the gas-phase dissociative ionization e⁻ + AlBr3(OMe2) → AlBr2(OMe2)⁺ + Br + 2 e⁻ was studied in B2GP-PLYP-D3(BJ)//ωB97X-D3(BJ) (remark: not checked against measurements), where its 0 K thermochemical limit for the reaction equals 10.30 eV. the gas-phase dissociative ionization e⁻ + GaMe(AsH3) → GaMe + AsH3⁺ + 2 e⁻ was studied in B2GP-PLYP-D3(BJ)//ωB97X-D3(BJ) (remark: not checked against measurements), where its 0 K thermochemical limit for the reaction equals 9.79 eV. Within r2SCAN-D4//ωB97X-D3(BJ), the gas-phase dissociative ionization e⁻ + Si(OH)(OtBu)2 → Si(OtBu)2 + OH⁺ + 2 e⁻ (remark: not checked against measurements) is found to have a 0 K thermochemical limit for the reaction of 16.63 eV. Within ωB97M-V//ωB97X-D3(BJ), the gas-phase dissociative electron attachment e⁻ + ZnCl(dmae) → ZnCl⁻ + dmae (dmae: 2-dimethylaminoethoxo) (remark: not checked against measurements) is found to have a 0 K thermochemical limit for the reaction of 2.07 eV. the gas-phase ion-pair formation e⁻ + InCl2(dmp) → InCl2⁻ + dmp⁺ (rearranged) + e⁻ (dmp: 3-dimethylaminopropyl) was studied in ωB97M-V//ωB97X-D3(BJ) (remark: not checked against measurements), where its 0 K thermochemical limit for the reaction equals 5.22 eV. Within r2SCAN-D4//ωB97X-D3(BJ), the gas-phase ion-pair formation e⁻ + ZrCpMe2 → ZrCpMe⁺ + CH3⁻ + e⁻ (remark: not checked against measurements) is found to have a 0 K thermochemical limit for the reaction of 8.67 eV. Within CCSD(T)//ωB97X-D3(BJ), the gas-phase ion-pair formation e⁻ + GeClBr3 → GeBr3⁺ + Cl⁻ + e⁻ (remark: not checked against measurements) is found to have a 0 K thermochemical limit for the reaction of 8.23 eV. Within B2GP-PLYP-D3(BJ)//ωB97X-D3(BJ), the gas-phase dissociative ionization e⁻ + i-C3F7OCH3 → i-C3F7⁺ + OCH3 + 2 e⁻ (parent molecule: heptafluoroisopropyl methyl ether) (remark: this method's mean absolute error is over its lab check's limit) is found to have a 0 K thermochemical limit for the reaction of 13.89 eV. the gas-phase ion-pair formation e⁻ + GeMe(vinyl) → GeMe⁺ + C2H3⁻ + e⁻ was studied in B2GP-PLYP-D3(BJ)//ωB97X-D3(BJ) (remark: not checked against measurements), where its 0 K thermochemical limit for the reaction equals 9.58 eV. Within ωB97M-V//ωB97X-D3(BJ), the gas-phase dissociative ionization e⁻ + SiCpF3 → SiF3⁺ + Cp + 2 e⁻ (remark: not checked against measurements) is found to have a 0 K thermochemical limit for the reaction of 12.54 eV. Within B2GP-PLYP-D3(BJ)//ωB97X-D3(BJ), the gas-phase dissociative ionization e⁻ + TiCl3(NEt2) → TiCl2(NEt2)⁺ (rearranged) + Cl + 2 e⁻ (remark: not checked against measurements) is found to have a 0 K thermochemical limit for the reaction of 11.39 eV. Within CCSD(T)//ωB97X-D3(BJ), the gas-phase ion-pair formation e⁻ + CrOF3 → CrF3⁺ + O⁻ + e⁻ (remark: not checked against measurements; some of this molecule's thresholds have a large triples correction) is found to have a 0 K thermochemical limit for the reaction of 14.21 eV. the gas-phase dissociative electron attachment e⁻ + (SiMe2O)3 → C6H17O3Si3⁻ (SMILES [CH2][Si]1(C)O[Si](C)(C)O[Si](C)(C)O1) + H (parent molecule: hexamethylcyclotrisiloxane) was studied in PBE0-D3(BJ)//ωB97X-D3(BJ) (remark: not checked against measurements), where its 0 K thermochemical limit for the reaction equals 2.98 eV. Within r2SCAN-D4//ωB97X-D3(BJ), the gas-phase dissociative electron attachment e⁻ + OsO4 → OsO3 + O⁻ (remark: not checked against measurements) is found to have a 0 K thermochemical limit for the reaction of 3.60 eV. the formation of the IrCl2⁺/OH⁻ ion pair in electron collisions with free IrCl2(OH) molecules was studied in PBE0-D3(BJ)//ωB97X-D3(BJ) (remark: not checked against measurements; a ground state's spin is unsure), where its 0 K thermochemical limit for the reaction equals 10.77 eV. Within ωB97M-V//ωB97X-D3(BJ), the dissociation of gas-phase SnF4(AsH3) on electron capture into neutral F and a loose fragment complex of overall formula SnF3(AsH3)⁻ (remark: not checked against measurements) is found to have a 0 K thermochemical limit for the reaction of 0.56 eV.